Simulation summary

Formula	Space group	Theory	Harmonic volumetric heat capacity at 298 K (r2SCAN+U) [MJ/(m³·K)]
Ni3MnO4	R-3m	derived from harmonic phonons (r2SCAN+U, with PBEsol+U's Born charges)	3.55